{"compound": "monoclinic Sn3Ge4Si3", "space_group": "Cm", "system": "biaxially strained by -3% in the (001) plane", "method": "MACE-MPA-0 (machine-learned potential)", "mean atomic volume [Å3/atom]": 24.7}
{"compound": "monoclinic ZrHf3Si4", "space_group": "Pm", "system": "at p = 2 GPa", "method": "WC", "calculated bandgap energy [eV]": 0.00}
{"compound": "tetragonal LaGdV2O8", "space_group": "I-4m2", "method": "MACE-MPA-0 (machine-learned potential)", "C44 [GPa]": 37.29, "ν (Hill average)": 0.348, "longitudinal sound speed in the polycrystalline material [km/s]": 5.829, "S-wave velocity of the polycrystalline material [km/s]": 2.814, "Debye temperature from elastic wave velocities [K]": 382.3}
{"compound": "rhombohedral In3GaAl3Sb7", "space_group": "R3m", "method": "MACE-MPA-0 (machine-learned potential)", "G_VRH [GPa]": 20.93, "E_VRH [GPa]": 54.39, "C11 [GPa]": 77.79, "C12 [GPa]": 30.01, "C13 [GPa]": 25.86, "C33 [GPa]": 87.53}
{"compound": "tetragonal Ta3Hf2C5", "space_group": "I4/mmm", "method": "DFT (PBEsol)", "E_f [eV/atom]": -0.82}
{"compound": "orthorhombic Sc4HfZrO10", "space_group": "Amm2", "system": "biaxially strained by -1.5% in the (001) plane", "method": "MACE-MPA-0+D3(BJ) (machine-learned potential)", "strain-induced change in total energy [meV/atom]": 5.668, "⟨σ_∥⟩ (tension positive) [GPa]": -4.469}
{"compound": "orthorhombic NbTiV2Si4", "space_group": "Pmmm", "system": "biaxially strained by +2% in the (010) plane", "method": "DFT (PBEsol)", "a-axis lattice constant [Å]": 3.480, "b lattice parameter [Å]": 4.195, "cell parameter along the c axis [Å]": 7.610, "density ρ [g cm⁻³]": 5.306, "avg. NN distance r_NN [Å]": 2.542, "smallest first-neighbour distance of niobium [Å]": 2.658}
{"compound": "α-trisilicon tetranitride", "system": "+2.4% biaxial strain in (11-20), no Poisson relaxation", "method": "DFT (PBE)", "avg. NN distance r_NN [Å]": 1.764, "smallest first-neighbour distance of silicon [Å]": 1.755, "first-shell Si bond distance (max.) [Å]": 1.793}